Calculated properties

sodium silver zirconium selenide NaAg₃ZrSe₄ (space group P4̄3m)
functional: r2SCAN+rVV10
direction-averaged hole mass m_h (harmonic mean): 0.639 m_e

palladium indium germanide Pd₇InGe₂ (space group Fmmm), As_Ge defect, 1 out of 6
functional: DFT-r2SCAN
substitution energy E_sub: 0.2 eV

rubidium rhodium oxide Rb₄RhO₅ (space group I4), N_O defect (site 1 of 2), 1 out of 15
functional: DFT-HSE06
calculated largest eigenvalue gap in the neighborhood of the Fermi level: 1.915 eV
calculated highest occupied to lowest unoccupied eigenvalue gap: 1.915 eV
net μ_spin per cell: 6 μB
largest on-site spin moment: 1.443 μB

intermetallic TaMo₈ (space group I4/mmm), (110) face, film thickness 20.0 Å
functional: r2SCAN+SOC
D(E) averaged from about 0.2 eV below to about 0.2 eV above E_F: 0.630 states/eV per atom

intermetallic Ti₂Co₂In (space group P4/mbm)
functional: DFT-HSE06
remark: doubtful: it includes the strain energy of another functional's geometry
formation energy per atom: -0.1 eV/atom

Cu₂HgSiSe₂Te₂ (space group Fmm2), V_Si⁰ defect, relative to the pure elements, supercell of 32 atoms
functional: DFT-HSE06
remark: doubtful: it includes the strain energy of another functional's geometry
defect formation enthalpy ΔH_f: 3.3 eV

Li4BaSrO4 (space group C2/m)
functional: WC
remark: doubtful
average electron effective mass: 0.85 m_e

intermetallic Ag₂Al (space group C2/c), (001) face, film thickness 4.6 Å
functional: DFT-PBEsol
remark: doubtful
D(E) averaged from about 0.2 eV below to about 0.2 eV above E_F: 0.361 states/eV per atom

zirconium palladium selenide Zr₆PdSe₂ (space group P6̄2m), (101̄0) face, film thickness 19.3 Å
functional: r2SCAN+SOC
D(E) averaged from about 0.2 eV below to about 0.2 eV above E_F: 0.805 states/eV per atom

intermetallic RhPd₄Zn₅ (space group P4/mmm)
functional: DFT-r2SCAN
average volume per atom: 14 Å³/atom

titanium niobium aluminum carbide TiNb₅Al₂C₄ (space group P3m1)
functional: DFT-r2SCAN
D(E) averaged from about 0.4 eV below to about 0.4 eV above E_F: 0.303 states/eV per atom

LaUW2B8 (space group Amm2)
functional: AM05
remark: doubtful: it includes the strain energy of another functional's geometry
mixing enthalpy with respect to Cmmm UWB₄ and Cmmm LaWB₄: 21.30 meV/atom

MgCu₂SiS₂Se₂ (space group Fmm2), (110) face, film thickness 8.3 Å
functional: N12-SX
calculated E_g (direct): 1.902 eV

lead tin sulfide PbSnS₂ (space group Pmmn)
functional: DFT-HSE06
remark: doubtful: it includes the strain energy of another functional's geometry
formation energy per atom: -0.4 eV/atom

In6N3PAs2 (space group Cm), neutral In vacancy (site 6 of 6), 36-atom cell, from the pure elements
functional: DFT-r2SCAN
defect formation enthalpy ΔH_f: 2.8 eV

intermetallic RuRhPt₂Al₄ (space group P4mm), (110) face, film thickness 4.3 Å
functional: DFT-PBEsol
surface formation energy: 1.9 J/m2